HSE06 run on RbKHgTe (F-43m, #216) finished: volume = 39.1 Å³ per atom
PET-OMat-S (machine-learned potential) run on Hf2CuPd (Fm-3m) (remark: without LO-TO splitting) finished: highest zone-center phonon frequency = 129 cm⁻¹
HSE06 run on defect chalcopyrite manganese gallium sulfide, biaxially strained by -1.5% in the (001) plane finished: lowest optical phonon at the zone centre (negative if imaginary) = 104.2 cm⁻¹
PBEsol run on zinc-blende GaSb (F-43m), at 2 GPa finished: lattice constant a = 6.040 Å, density = 5.773 g/cm³, mean distance to the nearest neighbour = 2.615 Å, shortest distance from Sb to its first shell of neighbours = 2.615 Å, longest distance from Sb to its first shell of neighbours = 2.615 Å, change in volume = -3.506 % [lab value: GaSb (zincblende, F-43m) at ambient pressure: a = 6.105 Å, density 5.6 g/cm³ (300 K)]
HSE06 run on Li₂LaAlO₄ (I-42m, #121) finished: volume = 11.2 Å³ per atom
LDA run on GaBNSb (P3m1) finished: formation energy = -0.03 eV per atom
PBEsol run on CaHg₃F₈ (Pm-3m, #221) finished: static dielectric constant = 10.7
HSE06 run on Ta₂WO₈ (Cm, #8), at the lattice parameters of V₂WO₈ finished: calculated band gap = 3.38 eV